Computed values

WAgCoCu in F-43m | WC | mean Fermi velocity ⟨vF⟩ 2.200 10⁵ m/s | DOS spin polarization near EF -45.16 %
FeIrCuZn in F-43m | r2SCAN | mean Fermi velocity ⟨vF⟩ 4.206 10⁵ m/s | DOS spin polarization near EF -48.91 % | largest local magnetic moment (spin contribution) 3.143 μ_B
L12 Ni3Sn, +1% biaxial strain in the (001) plane | MS2 | mean Fermi velocity ⟨vF⟩ 1.533 10⁵ m/s
anti-CdI2-type Ta2C, -1.5% biaxial strain in the (11-20) plane | r2SCAN (remark: doubtful) | mean Fermi velocity ⟨vF⟩ 4.670 10⁵ m/s
AgAuNiSn in P3m1, at 10 GPa | WC (remark: doubtful) | mean Fermi velocity ⟨vF⟩ 5.997 10⁵ m/s
Cu2AuSn in P4/mmm | LAK (remark: doubtful) | mean Fermi velocity ⟨vF⟩ 11.37 10⁵ m/s
LiBi in P6_3/mmc | PBEsol | mean Fermi velocity ⟨vF⟩ 6.396 10⁵ m/s | energy per atom referenced to the P4/mmm structure 195.2 meV/atom
Si2CGe in C2/m | HSE06 | mean Fermi velocity ⟨vF⟩ 9.360 10⁵ m/s